Crystal & Symmetry & Functional & Lowest optical phonon at the zone centre (negative if imaginary) [cm⁻¹] \\
\hline
orthorhombic ZrSiC2 & Pmn21, No. 31 & PET-OMAD-S (machine-learned potential) & 143.5 \\
tetragonal CuMo4 & I4/m, No. 87 & PET-OMat-S (machine-learned potential) & 135.9 \\